Calculated properties

crystal & case & method & remark & result \\
\hline
a-InGaO (In:Ga = 1:1) & O atom (neighbours In at 2.17 Å (which has 5 O), In at 2.18 Å (4 O), In at 2.25 Å (6 O), In at 2.51 Å (6 O); 2.57 Å from the defect) at an O vacancy holding one H (charge +1; as H on metal; the missing O was bonded to 3 In; nearest metals In at 2.0 Å, In at 2.1 Å, In at 2.5 Å, Ga at 3.2 Å and In at 3.5 Å) & LAK on r²SCAN geometries & such values missed their lab check; a learned potential made the glass & ¹⁷O quadrupolar coupling constant C_Q 2.83 MHz; η (EFG) 0.74 \\
amorphous InGaZnO4 of low density (5.24 g/cm³) & O atom (bonded to 1 In and 2 Zn; 3.67 Å from the defect) at interstitial H (charge +1; as a hydroxyl; nearest metals Zn at 2.4 Å, Zn at 2.5 Å, In at 2.7 Å, Ga at 3.5 Å and In at 3.6 Å) & LAK on r²SCAN geometries & such values missed their lab check; a learned potential made the glass & ¹⁷O quadrupolar coupling constant C_Q 3.89 MHz \\
amorphous Ga-Zn oxide (Ga:Zn = 1:2) & O atom (bonded to 2 Ga and 2 Zn; to 2 Ga and 1 Zn without the defect; 3.73 Å from the defect) at interstitial H (charge +1; as a hydroxyl; nearest metals Zn at 2.5 Å, Zn at 2.5 Å, Zn at 2.5 Å, Zn at 2.9 Å and Ga at 2.9 Å) & LAK on r²SCAN geometries & such values missed their lab check; a learned potential made the glass; the sign means little, as η is near 1 & ¹⁷O quadrupolar coupling constant C_Q -1.63 MHz \\
amorphous Ga$_{2}$O$_{3}$ & O atom (bonded to 3 Ga at 1.81 to 1.88 Å), defect-free, melt-quenched sample 3 & HSE06 on r²SCAN geometries & such values missed their lab check; a learned potential made the glass & ¹⁷O quadrupolar coupling constant C_Q 5.48 MHz \\
amorphous oxide with a metal composition of In:Ga:Zn = 3:1:2 & O atom (bonded to 2 In and 1 Zn at 1.88 to 2.07 Å), defect-free, melt-quenched sample 4 & r²SCAN with semicore states & such values missed their lab check; a learned potential made the glass & ¹⁷O quadrupolar coupling constant C_Q 5.05 MHz \\
a-InZnO (In:Zn = 1:3) & O atom (bonded to 3 In and 1 Zn; 3.20 Å from the defect) at interstitial H (charge +1; as a hydroxyl; nearest metals Zn at 2.3 Å, Zn at 2.3 Å, Zn at 2.5 Å, Zn at 2.5 Å and In at 2.6 Å) & LAK on r²SCAN geometries & such values missed their lab check; a learned potential made the glass & ¹⁷O quadrupolar coupling constant C_Q -1.57 MHz \\
amorphous oxide with a metal composition of In:Ga:Zn = 1:1:2 & O atom (bonded to 1 In, 1 Ga and 2 Zn at 1.90 to 2.30 Å), defect-free, melt-quenched sample 6 & HSE06 on r²SCAN geometries & such values missed their lab check; a learned potential made the glass & ¹⁷O quadrupolar coupling constant C_Q 4.18 MHz \\
amorphous In-Ga-Zn oxide (In:Ga:Zn = 3:2:1) & O atom (bonded to 3 In and 1 Ga; 2.49 Å from the defect) at an O vacancy holding one H (charge -1; as H on metal; the missing O was bonded to 2 In and 2 Ga; nearest metals Ga at 2.0 Å, In at 2.1 Å, In at 2.2 Å, Ga at 2.2 Å and In at 3.5 Å) & DFT (r2SCAN) & such values missed their lab check; a learned potential made the glass; metals trap two of the electrons, and in HSE06 such forms are almost never as stable as charge +1 & ¹⁷O quadrupolar coupling constant C_Q -3.51 MHz; η (EFG) 0.41 \\